First-principles data

Si(100)-(2×1), with one H on each dimer atom, reaction Si-H* + ZrCl4 → Si-Cl* + ZrHCl3 (ligand's swap with surface hydrogen), 1.18 nm² cell
functional: r²SCAN+rVV10
length of the new Si-Cl bond in the product: 2.08 Å

scandium-doped wurtzite AlN (41.7% of cation sites), film orientation (0001), biaxial strain -1%, one Al₂₈Sc₂₀N₄₈ SQS, switching path: uniform, via layered hexagonal
functional: DFT-PBEsol
remark: not checked against measurements
switching barrier: 183.0 meV per formula unit
energy of the reversed state relative to the start, with the dopants left in place: -2.4 meV per formula unit

low-density non-crystalline InGaZnO₄ (mass density 5.53 g/cm³), Zn atom (neighbours O at 1.91, 1.93, 2.07 and 2.08 Å; nearest metal Ga at 2.81 Å; 3.98 Å from the defect) at interstitial H (charge 0; as H on metal; nearest metals Zn at 1.7 Å, In at 2.4 Å, Zn at 2.7 Å, Zn at 3.0 Å and Zn at 3.8 Å)
functional: HSE06 on r²SCAN geometries
remark: a learned potential made the glass; the structure isn't a minimum in HSE06; this form is never the stable one in HSE06
net s spin on the atom (in its PAW sphere): 0.002 electrons
net p spin on the atom (in its PAW sphere): 0.003 electrons
net d spin on the atom (in its PAW sphere): 0.003 electrons

β-silicon nitride, P dopant on a N site, charge -1, spin 1/2, on the N site with 3 Si at a mean 1.74 Å, about C1 symmetry, nucleus: P with 3 Si at 2.08 to 2.18 Å, part of the defect, 2.18 Å from the atom with the most spin
functional: DD-PBE0 on HSE06 geometries
remark: this charge is never the stable one
net spin on the atom (in its Voronoi cell): 0.005 electrons

Mo(110) (clean surface), hexamethyldisilazane adsorbed, 1.12 nm² periodic slab, gas held at 10 Pa
functional: transition-state theory on rev-vdW-DF2//r²SCAN+rVV10
remark: this method missed its lab check on desorption
log10 of the equilibrium fractional coverage by the intact molecule, ignoring reactions (250 °C): -7.1

low quartz (silica), Al–S defect pair (Al_Si–S_O), charge +1, atom: S with 1 O at 1.79 Å and 1 Si at 2.18 Å, part of the defect
functional: HSE06 ΔSCF on r²SCAN geometries
remark: such values missed their lab check, which had only other elements
core-level S 2p binding-energy shift (relative to S on O's site at charge 0): 2.96 eV

amorphous In-Ga-Zn oxide (In:Ga:Zn = 5:1:6), H atom (of a hydroxyl; nearest O at 0.971 and 1.92 Å; its O has Zn at 1.90 Å (which has 4 O), In at 2.34 Å (4 O)) at interstitial H (charge -1; as a hydroxyl; nearest metals Zn at 2.3 Å, Zn at 2.4 Å, In at 2.7 Å, In at 2.7 Å and In at 3.1 Å)
functional: HSE06 on r²SCAN geometries
remark: such values missed their lab check, which had only other elements; a learned potential made the glass; metals trap two of the electrons, and in HSE06 such forms are almost never as stable as charge +1; includes a lasting rearrangement of the glass
quadrupole coupling C_Q of ²H: 0.276 MHz
field-gradient asymmetry η: 0.06

cubic NiSi₂ (nickel disilicide) in Fm-3m, no. 225, Co dopant on a Ni site
functional: LAK + defect scattering theory
remark: not checked against measurements; the real crystal may never be dilute in its defects
residual resistivity in the dilute limit: 1.28 μΩ cm per at.%

gas-phase insertion reaction of SiH₂ with Ta(CH₃)₃Cl₂ giving Ta(SiH₂CH₃)(CH₃)₂Cl₂
functional: transition-state theory with Eckart tunneling on PBE0-D3(BJ)//ωB97X-D3(BJ)
remark: the same calculation in ωB97M-V missed its lab check on rates; a lower saddle may exist; may be far slower at low pressure
log10 of the rate constant in cm³ molecule⁻¹ s⁻¹ (100 °C, high-pressure limit): -15.0
log10 of the rate constant in cm³ molecule⁻¹ s⁻¹ (200 °C, high-pressure limit): -14.6
log10 of the rate constant in cm³ molecule⁻¹ s⁻¹ (300 °C, high-pressure limit): -14.3
log10 of the rate constant in cm³ molecule⁻¹ s⁻¹ (400 °C, high-pressure limit): -14.0

rearranged, initially bare monoclinic HfO₂(001) surface at an adsorbed HF coverage of 2.8 nm⁻², reaction HF(g) → HF(surface, split or whole), A = 1.05 nm² per surface cell
functional: RPA@PBEsol//r²SCAN+rVV10
remark: not checked against measurements; a rebuilt layer, which a real surface needn't reach
mean reaction energy (from zero up to this coverage): -2.32 eV

gas-phase dissociative ionization e⁻ + CMe2 → CMe + CH3⁺ + 2 e⁻
functional: ωB97M-V//ωB97X-D3(BJ)
remark: not checked against measurements; a ground state's spin is unsure
thermochemical threshold energy at 0 K: 13.31 eV

Mg-Si co-doped wurtzite Al₀.₇₅Sc₀.₂₅N with 2.08% Mg and 2.08% Si on the cation sites, fully relaxed, single Al₃₄Sc₁₂SiMgN₄₈ SQS, single domain
functional: DFT-r2SCAN
remark: the same calculation in r2SCAN+rVV10 missed its lab check
piezoelectric constant d33: 13.1 pm/V
piezoelectric constant d31: -4.9 pm/V
piezoelectric constant d15: -2.6 pm/V
piezoelectric constant d33,f of a clamped film (along c): 8.27 pm/V

amorphous Al2SiO5, reaction Si-O + H2O → Si-OH + H-O of one molecule with one Si-O bond, at one 1.61 Å bond picked for a low product, with the attacked Si bonded to 4 O, and the leaving O to 1 Si and 1 Al at an angle of 113° to the bond
functional: r²SCAN+rVV10
remark: not checked against measurements; a learned potential made the glass; other bonds change too; the search is unsure in glasses with a metal
energy of the molecule beside the bond before it reacts (relative to the free gas and the empty glass): -1.72 eV

β-gallium oxide in C2/m, no. 12, Hg dopant on a Ga site, Ga site with O coordination number 6 and average bond distance 2.00 Å, supercell moment 1 μB for charge 0, 0 μB for charge -1
functional: HISS
remark: the host also self-traps holes; such values missed their lab check
vertical emission energy if radiative (hole capture at charge -1): 1.01 eV
vertical photoionization energy (hole release from charge 0): 3.29 eV

reactant complex (RC) of the oxidative addition Mo(CO)₅(g) + CH₃OH(g) → MoH(CH₃O)(CO)₅(g), singlet state
functional: r²SCAN-D4//ωB97X-D3(BJ)
remark: not checked against measurements
enthalpy at 298 K relative to the separated reactants: -92.0 kJ/mol

gaseous MoCl3(OMe)⁻, quartet, anion of: trichloro(methoxo)molybdenum
functional: ωB97X-D3(BJ)
Hirshfeld charge on the Mo atom: 0.48 e
least positive Hirshfeld charge on one Cl atom: -0.40 e
most positive Hirshfeld charge on one Cl atom: -0.36 e
Hirshfeld charge on the methoxo ligand: -0.30 e
Hirshfeld spin population on the Mo atom: 2.51
lowest Hirshfeld spin population on one Cl atom: 0.11

gas-phase dissociative ionization e⁻ + Se(OH)(OiPr) → Se(OiPr) + OH⁺ + 2 e⁻
functional: PBE0-D3(BJ)//ωB97X-D3(BJ)
remark: not checked against measurements
thermochemical threshold energy at 0 K: 15.73 eV

MFM capacitor at 0 V (ferroelectric: tetragonal P4mm BaTiO₃ (001), both electrodes: Pt (001)), 17 cation layers, BaO-terminated, -2% biaxial strain, fcc Pt strained to match the film, abrupt interfaces, single domain
functional: r²SCAN+rVV10
remark: not checked against measurements
out-of-plane electric field in the film (negative if it opposes the polarization): 1.4 MV/cm

dissociation of adsorbed CH₂C(CH₂)O into adsorbed CH₂C(CH)O and H on Ru(10-15)
functional: harmonic transition-state theory on r²SCAN+rVV10//rev-vdW-DF2
remark: the same calculation in rev-vdW-DF2 missed its lab check on barriers
log10 of the forward rate constant in s⁻¹ (200 °C): 8.5
log10 of the forward rate constant in s⁻¹ (300 °C): 9.3
log10 of the forward rate constant in s⁻¹ (400 °C): 9.8
log10 of the backward rate constant in s⁻¹ (300 °C, per site at unit coverages): 5.2

α-alumina, Se dopant on an O site, spin-polarized, total moment 0 μB at charge state +6 and 1 μB at charge state +5
functional: DFT-HSE06
remark: it has rearranged away from the named sites; an unsure charge correction
transition level above valence band (+6/+5): 0.11 eV
transition level below conduction band (+6/+5): 8.00 eV

the gas-phase reaction HfEt(NMe2)3 → HfEt(NMe2)2 + NMe2
functional: a collision-limit estimate on r²SCAN-D4//PBE0-D3(BJ)
remark: not checked against measurements
log10 of an upper bound on the high-pressure rate constant in s⁻¹ (200 °C): -21.5
log10 of an upper bound on the high-pressure rate constant in s⁻¹ (300 °C): -14.3
log10 of an upper bound on the high-pressure rate constant in s⁻¹ (400 °C): -9.2

the gas-phase dissociative ionization e⁻ + SiBrI → SiI + Br⁺ + 2 e⁻
functional: ωB97M-V//ωB97X-D3(BJ)
remark: not checked against measurements
thermochemical threshold energy at 0 K: 15.33 eV

the aqueous cleavage of the Si-O bond of Si(OH)F2-OSiH3 (a cluster model of SiO2) by F⁻, 2 further explicit waters, etchant at 1 mol/L, associative path
functional: LC-ωPBE-D3(BJ)/SMD//B3LYP-D4
remark: this method missed its lab check; the change with temperature is unreliable
log10 of the Eyring rate per bond in s⁻¹ (80 °C, 1 mol/L of etchant): 2.2

one Ti atom on free-standing pristine monolayer 1H-MoS₂, at 4% biaxial tension
functional: rev-vdW-DF2 on r²SCAN+rVV10 geometries
remark: the same calculation in r2SCAN+rVV10 missed its lab check; may not be converged
binding energy (at its deepest site, against the free atom, positive if bound): 2.91 eV
energy relative to the free atom (at the transition state for passing through): -2.32 eV

gaseous GaCl(NMe3), name: chloro(trimethylamine)gallium
functional: B2GP-PLYP-D3(BJ)//ωB97X-D3(BJ)
remark: not checked against measurements; more diffuse functions might bind the anion more; the ion is at best metastable
anion vertical detachment energy: 0.01 eV

Pca2₁ Hf₀.₅Zr₀.₅O₂ with 3.12% Mg on cation sites, compensated by vacancies on 1.56% of O sites, polar-phase (111) in-plane lattice, ε_∥ = 0%, this phase in its lowest-energy epitaxial orientation, single quasirandom Zr₁₆Hf₁₅MgO₆₃ supercell
functional: DFT-r2SCAN
remark: not checked against measurements
shortest edge of the pseudocubic cell: 5.057 Å
middle edge of the pseudocubic cell: 5.087 Å
longest edge of the pseudocubic cell: 5.259 Å

isolated neutral Ne–Sn diatomic system, lowest-energy electronic solution found, vs. two non-interacting atoms
functional: scalar-relativistic r²SCAN
remark: not checked against measurements
interaction energy (1.1 Å apart): 55.45 eV
interaction energy (1.2 Å apart): 34.67 eV
interaction energy (1.3 Å apart): 21.84 eV
interaction energy (1.4 Å apart): 13.90 eV
interaction energy (1.5 Å apart): 8.941 eV
interaction energy (1.6 Å apart): 5.813 eV

isolated neutral Mg–Lu diatomic system, lowest-lying state found, unrestricted orbitals
functional: scalar-relativistic r²SCAN
expectation value of S² (0.25 Å apart): 0.78
expectation value of S² (0.3 Å apart): 0.75
expectation value of S² (0.35 Å apart): 0.75
expectation value of S² (0.4 Å apart): 0.75
expectation value of S² (0.45 Å apart): 0.75
expectation value of S² (0.5 Å apart): 0.75

O on C's site in a stack of monoclinic HfO2(001) between Ti3AlC(001) electrodes, 2.1 Å inside the electrode from interface 1, at a site bonded to 6 Ti, 7.5×10¹³ per cm²
functional: DFT-r2SCAN
remark: one site in one model
length of the O atom's shortest bond, to Ti: 2.02 Å
Bader charge of the O atom: -1.53 e

[In(H₂O)₆]³⁺(aq) + C₅H₇O₂⁻(aq) ⇌ [In(C₅H₇O₂)(H₂O)₄]²⁺(aq) + 2 H₂O, ligand, in any protonation state: acetylacetonate
functional: r²SCAN-D4/SMD//B3LYP-D4 with 12 explicit outer waters
remark: the same calculation in ωB97M-V/SMD missed its lab check; the method's mean absolute error on like measurements is 1.9 log units
log10 of the binding constant at 25 °C: 11.5

otherwise passivated Si(001)-(2×1):H surface, reaction SnH3* + H* → SnH2* + H2(g) (elimination from an adsorbed fragment; the group's H leaves with the other site's H) at the two atoms of one dimer (Ge-SnH3 and Ge-H), lateral cell size 2.36 nm²
functional: RPBE//r²SCAN+rVV10
remark: not checked against measurements
reaction energy (to the separated products, at the best site found): 0.69 eV

gas-phase ion-pair formation e⁻ + Co(allyl)(CO)3 → Co(CO)3⁺ + allyl⁻ + e⁻
functional: r²SCAN-D4//ωB97X-D3(BJ)
remark: not checked against measurements; the double hybrid and the other functionals disagree
thermochemical threshold energy at 0 K: 9.87 eV